Computed values

RuIr (space group Pm-3m, No. 221) by revPBE → magnetic moment 0.64 μ_B/atom
La3FeAl2O9 (space group Cmmm, No. 65), biaxial ε_∥ = +3%, (001) plane by DFT-PBEsol → magnetic moment 0.26 μ_B/atom